r2SCAN meta-GGA run on B at the hcp Ru Σ7 (213̄0)[0001] symmetric tilt GB, preferred segregation site, areal solute density 1/0.61 nm⁻² finished: shortest B-Ru distance from the solute = 2.01 Å, Bader charge of the B solute = -0.09 e, Voronoi volume of the B solute = 10.2 Å³